According to transition-state theory on rev-vdW-DF2//r²SCAN+rVV10, the reaction MoCl5 → MoCl4* + Cl* at a full inhibitor layer of butanal (bound by butanal → C4H7O* + ½ H2; 3.8 per nm²), less one molecule per cell, on pristine Ru(0001) (at a gas pressure of 10 Pa, in a 1.57 nm² simulation cell) (remark: not checked against measurements; from a constrained structure, not a true saddle; the inhibitors move aside, over an unknown barrier; the product can fall back, so it assumes a further step that takes 1 s; with estimated vibrations) has a log10 of the net rate per site in s⁻¹ at 250 °C, ignoring competing reactions of -0.5, a log10 of the net rate per site in s⁻¹ at 400 °C, ignoring competing reactions of -0.3 and a log10 of the net rate per site in s⁻¹ at 550 °C, ignoring competing reactions of -0.1.